Crystal	System	Theory	Remark	BE(V 2p3/2) relative to E_vac of the surface prior to adsorption (single-line experimental calibration) [eV]
α-cristobalite SiO2(101) with 4.9 single silanols per nm²	V atom (in Cl2HOV; bonded to O and 2 Cl, and to 2 O of the surface) of the adsorbed product of the step O-VCl3* + H2O + H2O → O-VCl2(OH)* + HCl + H2O (earlier: VCl4 binds at O-H and loses Cl as HCl), coverage 0.61 per nm²	HSE06 ΔSCF on r²SCAN+rVV10 geometries	its lab check passed, but had no case like this; its calibration, in a metal, may not carry over; the product may have lower forms; less sure, as electrons probably drifted into a level that the hole pulls down; about the mean of a spin-split line; less sure for a transition metal in a compound	522.74